Calculated properties

* Hf3CoGe2 (Pnma), (100) surface, 15.8 Å film: hybrid DFT (HSE06) workfunction 4.24 eV
* (100)-oriented CdZn₂Te₃ surface (Cmc2₁), 6.6 Å film: DFT (r2SCAN) electron affinity 3.35 eV
* TiHf₂NbO₈ (P1), neutral Hf interstitial, 36-atom cell: DFT (r2SCAN) mean density of states in a window of roughly ±0.4 eV centred on EF 0.199 states/eV per atom, DOS spin polarization near EF 46.54 %, total spin moment per cell 2.723 μ_B, highest spin moment of any atom 0.659 μ_B
* Co₂Pt₃Ni (P4/mmm), Au at the Ni position, 25% Au: DFT-PBEsol lattice parameter along the a axis 2.672 angstrom, lattice parameter c 22.17 angstrom, mean dopant–neighbour distance over the 12 closest atoms 2.742 angstrom, relative change in volume per atom 2.163 %
* VPdNi₄ (F4̄3m): r2SCAN+SOC mean density of states in a window of roughly ±0.4 eV centred on EF 0.947 states/eV per atom
* (0001)-oriented Ti₃Nb₂Al₂ surface (R3̄m), 13.3 Å film: PET-OMat-S (machine-learned potential) surface energy 2.23 J/m^2
* MgMoN2 (P63/mmc), La substituting for Mo, 1 in 8: DFT-PBEsol (remark: doubtful) total spin moment per cell 0.435 μ_B, highest spin moment of any atom 0.085 μ_B
* (010)-oriented ZrTi₂WN₂ surface (Amm2), 6.9 Å film: PET-OMAD-S (machine-learned potential) surface energy 2.05 J/m^2
* SrCaWO5 (P1): LAK (remark: doubtful: it includes the strain energy of another functional's geometry) energy relative to the composition-weighted average of Ca₂WO₅ and Sr₂WO₅ in their C2 forms 11.35 meV/atom
* Sr₃MgC₈ (Cm): r2SCAN+D4 (remark: doubtful) hole conductivity effective mass (directional harmonic mean) 7.380 mₑ
* Ag₂InAsTe₄ (I4̄): hybrid DFT (HSE06) calculated largest gap near EF 1.138 eV, calculated gap between the highest occupied and lowest unoccupied levels 1.138 eV
* GaB₄As₅ (Cm), Zn at the Ga position, 1 in 5: DFT (r2SCAN) (remark: doubtful: the moment doesn't fit the electron count, so bands are partly filled on this k-mesh) total spin moment per cell 0.667 μ_B, highest spin moment of any atom 0.075 μ_B